We ran DFT (PBE) on Sr2TiNbO6 [P4/mmm] (at 4 GPa) and found that its ΔV/V is -2.205 %.
When GaAl5Sb3As3 [P3m1] is calculated with DFT-LDA (remark: doubtful: it includes the strain energy of another functional's geometry), the E_form is -0.27 eV per atom.
When a 2D sheet of MoReSe3S (uniaxial ε = +2.4% along the shortest lattice translation) is calculated with PET-MAD-S 1.6 (machine-learned potential), the strain energy per atom is -7.922 meV atom⁻¹ and the uniaxial stress (tension positive) is -0.257 N/m.
When KInP2S7 [C2] is calculated with r2SCAN meta-GGA, the m_h* (harmonic average over directions) is 1.030 m0.
When Ag2InN2I [I-4m2] ((001) in-plane biaxial strain of +0.5%) is calculated with DFT (PBEsol), the cell length a is 4.278 Å, the c-axis lattice parameter is 11.36 Å, the ρ_calc is 7.757 g cm⁻³, the average nearest-neighbor distance is 2.348 Å, the min. I–1NN distance is 3.025 Å and the longest I–neighbour distance in the first coordination sphere is 3.025 Å.
When a sheet of In2Ga2SSe3 is calculated with DFT (PBEsol) (remark: doubtful), the IP is 6.22 eV.
We ran DFT (PBE) on Hf2ZrC3 [Immm] and found that its near-Fermi-level density of states (DOS, window half-width ≈ 0.2 eV) is 0.142 states/eV per atom.
We ran AM05 on scandium orthotantalate [P-4m2] (at the lattice parameters of VTaO4) and found that its calculated E_gap is 2.43 eV.